gaseous WO2Et2
functional: PBE0-D3(BJ)
coordination bond length W-O, central atom to ligand: 1.698 Å
coordination bond length W-C, central atom to ligand: 2.105 Å
intrinsic atomic orbital (IAO) charge of the central W atom: 1.73 e
Bader charge of the central W atom: 2.56 e

a-SiO2 with a surface OH coverage of 4.1 per nm², reaction [C4H12NSi]* + Ru(acac)2(CO)2 → [C4H12NSi]Ru(acac)2(CO)* + CO (Ru(acac)2(CO)2 = bis(acetylacetonato)dicarbonylruthenium) at a full inhibitor layer of bis(dimethylamino)dimethylsilane (bound by SiMe2(NMe2)2 + H* → SiC4H12N* + C2H7N; 2.1 per nm²), in-plane cell area 1.45 nm², pressure of the gas 10 Pa
functional: transition-state theory on ωB97M-V//r²SCAN+rVV10
remark: not checked against measurements; one patch of a glass that a learned potential made; the slab has a lower form; with estimated vibrations
Arrhenius parameter Ea for the rate constant from the adsorbed state at 250 °C: 1.81 eV
log10 of the forward rate constant from the adsorbed state (s⁻¹) at 250 °C: -6.4
lg(k_rev/s⁻¹), T = 250 °C: 0.1
log10 of the reactive sticking coefficient at 250 °C: -17.8

AbC AbC stacking configuration of the parallel HfSe2-on-ZrSe2 bilayer, anion positions in capital letters, lowest plane first, strained to remove the lattice mismatch
functional: rev-vdW-DF2
remark: not checked against measurements
electrostatic potential of the top vacuum region relative to the bottom one: 53.0 mV
rigid-layer shear (C) mode frequency: 17.0 1/cm
LB mode frequency (rigid-layer approximation): 31.4 1/cm

the gas-phase reaction AlI2 → AlI + I
functional: PBE0-D3(BJ)
remark: not checked against measurements
BDE_298: 176.3 kJ mol⁻¹
ΔS of reaction at T = 298 K and p = 1 bar: 102 J/(mol K)

wz-AlN:Mg,Mo with 12.5% Mg and 4.17% Mo as percentages of all cation sites, σ = 0, Al40Mg6Mo2N48 SQS (one configuration), homogeneous P reversal, wurtzite → h-BN-like → inverted wurtzite
functional: r²SCAN+rVV10
volume per cation site (TS): 20.37 Å3
axial ratio c/a of the saddle-point configuration: 1.311
calculated bandgap energy (at the transition state): 0.68 eV

a-Si3N4 surface at coverages of 4.3 nm⁻² for NH2 and 4.3 nm⁻² for NH, surface N atom (bonded to H and 2 Si; donating an H bond to N; 1.7 Å below the adsorbate-free surface's top heavy atom) beside reacted CF3COOH (split into C2F3O2 (on Si) and H (on N)), surface coverage 0.86 nm⁻²
functional: r²SCAN ΔSCF on r²SCAN+rVV10 geometries
remark: its lab check passed, but had no case like this; one small patch, and a learned potential made the glass; the surface is metastable, as it has a lower form; other products may be lower
N 1s core-level binding energy (CLBE, from the surface's pre-adsorption vacuum level, aligned to one measured peak): 401.60 eV
nitrogen 1s core-electron binding energy shift (ΔCEBE) from the same level in the substrate: 0.59 eV
initial-state term of ΔEB(N 1s) relative to the substrate line: 0.14 eV
relaxation contribution to the N 1s chemical shift with respect to the substrate peak: 0.45 eV

bare monoclinic HfO2(-111), recoil ejection of O from the surface, kick 25° from the outward normal at a random open azimuth to the O atom, which has 2 O-Hf bonds to the surface and is outermost, 1.31 nm² cell at 0 K, one trajectory after a recoil of 11.14 eV
functional: r²SCAN molecular dynamics
rise in potential energy 5.62 fs into the simulation: 2.33 eV
rise in potential energy 11.32 fs into the simulation: 5.39 eV
rise in potential energy 20.02 fs into the simulation: 7.67 eV
rise in potential energy 28.97 fs into the simulation: 8.41 eV
rise in potential energy 40.68 fs into the simulation: 8.92 eV
rise in potential energy 53.57 fs into the simulation: 9.20 eV

amorphous Al2O3 with 7.2 F atoms/nm², Zr atom (bonded to 4 Cl, and to F and O of the surface) of intact adsorbed ZrCl4, surface coverage 0.90 nm⁻²
functional: HSE06 ΔSCF on r²SCAN+rVV10 geometries
remark: its lab check passed, but had no case like this; one small patch, and a learned potential made the glass; the surface is metastable, as it has a lower form; its calibration, in a metal, may not carry over; a bond of the surface opens; less sure for a transition metal in a compound
Zr 3d5/2 core-level binding energy (CLBE, from the surface's pre-adsorption vacuum level, aligned to one measured peak): 188.87 eV